We ran PBE on ZnSiO3 (zinc metasilicate) (Imm2, No. 44) (-3% uniaxial strain along [010]) and found that its directionally averaged hole effective mass (harmonic mean) is 0.979 m0, its E(ε) − E(0) is 7.361 meV atom⁻¹ and its longitudinal stress in uniaxial tension (+) or compression (−) is -8.480 GPa.
We ran LDA on Ge1 N8 Sn5 (I-4, No. 82) (remark: doubtful) and found that its directionally averaged hole effective mass (harmonic mean) is 0.665 m0.
When Hf3 N8 Si3 (P-6, No. 174) is calculated with PBEsol (remark: doubtful), the directionally averaged hole effective mass (harmonic mean) is 1.956 m0.
We ran GLLB-SC on S2 Se3 Te3 Zn8 (Pm, No. 6) (-3% biaxial strain in the (001) plane) and found that its directionally averaged hole effective mass (harmonic mean) is 0.291 m0.
We ran PBE on HfZrGe2O8 (I-4) (remark: doubtful) and found that its directionally averaged hole effective mass (harmonic mean) is 1.416 m0.
When HfZrO4 (hafnium zirconate) (Pmmn, No. 59) (+6.75% shear strain between [100] and [001]) is calculated with PBEsol (remark: doubtful), the directionally averaged hole effective mass (harmonic mean) is 1.504 m0.
When Bi1 O4 Sc1 (I-4, No. 82) is calculated with r²SCAN (remark: doubtful), the directionally averaged hole effective mass (harmonic mean) is 8.273 m0.
When Y4InN5 (Immm) is calculated with LDA, the directionally averaged hole effective mass (harmonic mean) is 0.487 m0.
When Al1 Nb1 O6 Pb2 (P4/mmm, No. 123) is calculated with LDA, the directionally averaged hole effective mass (harmonic mean) is 0.424 m0, the G_VRH is 111.5 GPa, the Young's modulus (Voigt–Reuss–Hill average) is 281.9 GPa, the C11 is 369.0 GPa and the C12 is 118.4 GPa.
When Ba2ScTaO6 (P4/mmm) is calculated with PW91, the directionally averaged hole effective mass (harmonic mean) is 1.624 m0.
We ran optB88-vdW on Mo3 Se8 W1 (Imm2, No. 44) (+1.6% biaxial strain in the (010) plane) and found that its directionally averaged hole effective mass (harmonic mean) is 0.782 m0.
We ran LDA on Al2InGaO6 (P-3m1) (+2.25% uniaxial strain along [0001]) and found that its directionally averaged hole effective mass (harmonic mean) is 1.711 m0, its E(ε) − E(0) is 4.446 meV atom⁻¹ and its longitudinal stress in uniaxial tension (+) or compression (−) is 6.636 GPa.
When B1 Ga2 N4 Y1 (Pm, No. 6) is calculated with PBE, the directionally averaged hole effective mass (harmonic mean) is 1.271 m0.
We ran PBE on Al1 In1 O3 (R3c, No. 161) (remark: doubtful) and found that its directionally averaged hole effective mass (harmonic mean) is 2.674 m0.
When Al1 As1 In3 P3 (P3m1, No. 156) (+1.5% uniaxial strain along [0001], other dimensions held) is calculated with r²SCAN, the directionally averaged hole effective mass (harmonic mean) is 0.206 m0, the E(ε) − E(0) is 2.456 meV atom⁻¹ and the longitudinal stress in uniaxial tension (+) or compression (−) is 2.117 GPa.
When Al1 N3 Sc1 Y1 (Imm2, No. 44) (+3.6% biaxial strain in the (001) plane, other dimensions held) is calculated with PBEsol, the directionally averaged hole effective mass (harmonic mean) is 0.434 m0, the E(ε) − E(0) is 40.61 meV atom⁻¹ and the half-trace of the in-plane stress tensor (compression negative) is 14.83 GPa.
We ran PBE on CrF2 (chromium difluoride) (P21/c, No. 14) (+0.75% uniaxial strain along [100]) (remark: doubtful) and found that its directionally averaged hole effective mass (harmonic mean) is 7.204 m0.
When C2 Si1 Sn1 (P3m1, No. 156) (-2% uniaxial strain along [0001]) is calculated with PBEsol, the directionally averaged hole effective mass (harmonic mean) is 0.480 m0, the E(ε) − E(0) is 6.833 meV atom⁻¹ and the longitudinal stress in uniaxial tension (+) or compression (−) is -8.147 GPa.
We ran r²SCAN on Ca2NH (dicalcium nitride hydride) (P-6m2, No. 187) (at 6 GPa) and found that its directionally averaged hole effective mass (harmonic mean) is 1.368 m0.
When Al1 Ga3 Sb4 (Amm2, No. 38) (at 1.5 GPa) is calculated with GLLB-SC, the directionally averaged hole effective mass (harmonic mean) is 0.095 m0.
When Mn1 O6 Sn1 Ti2 (R3, No. 146) is calculated with PBE, the directionally averaged hole effective mass (harmonic mean) is 1.686 m0 and the maximum site-projected spin moment is 4.384 μ_B.
We ran PBE on Hf2 Se8 Ti1 Zr1 (P-42m, No. 111) (remark: doubtful: the gap is so narrow that the bands may be inverted) and found that its directionally averaged hole effective mass (harmonic mean) is 0.165 m0.
When Ge1 S1 Se1 (C2, No. 5) (C2 order) is calculated with GLLB-SC, the directionally averaged hole effective mass (harmonic mean) is 0.618 m0.
We ran r²SCAN on Ge2 Hf1 O8 Ti1 (C2/m, No. 12) (-2% biaxial strain in the (010) plane) and found that its directionally averaged hole effective mass (harmonic mean) is 1.581 m0 and its half-trace of the in-plane stress tensor (compression negative) is -8.816 GPa.
When Ga1 In3 S1 Se3 (P3m1, No. 156) (+1.5% biaxial strain in the (0001) plane) is calculated with r2SCAN+rVV10, the directionally averaged hole effective mass (harmonic mean) is 0.206 m0, the E(ε) − E(0) is 3.594 meV atom⁻¹ and the half-trace of the in-plane stress tensor (compression negative) is 1.363 GPa.
We ran PBE on Al1 In1 Mg1 O4 (R3m, No. 160) and found that its directionally averaged hole effective mass (harmonic mean) is 2.708 m0, its G_VRH is 66.14 GPa, its Young's modulus (Voigt–Reuss–Hill average) is 173.7 GPa, its C11 is 240.2 GPa and its C12 is 118.5 GPa.
We ran BLYP on WO3 (tungstic oxide) (P-421m, No. 113) (remark: doubtful) and found that its directionally averaged hole effective mass (harmonic mean) is 1.598 m0.
We ran PBE on KO3Cl (R3m) (on the lattice of KO3Br) (remark: doubtful) and found that its directionally averaged hole effective mass (harmonic mean) is 5.208 m0.
We ran r2SCAN+rVV10 on O8 Sc2 Ta1 V1 (I-4, No. 82) (-1.5% biaxial strain in the (001) plane) and found that its directionally averaged hole effective mass (harmonic mean) is 2.171 m0, its E(ε) − E(0) is 6.624 meV atom⁻¹ and its half-trace of the in-plane stress tensor (compression negative) is -6.825 GPa.
When Al5 B1 N6 (P3m1, No. 156) is calculated with rev-vdW-DF2, the directionally averaged hole effective mass (harmonic mean) is 0.830 m0.
When ZrTiO4 (P-4m2) (at 2.5 GPa) is calculated with rSCAN (remark: doubtful), the directionally averaged hole effective mass (harmonic mean) is 1.203 m0.
We ran r²SCAN on a two-dimensional structure of Mo2 S3 Se1 (+1.6% uniaxial strain along a shortest lattice vector) (remark: doubtful) and found that its directionally averaged hole effective mass (harmonic mean) is 0.561 m0.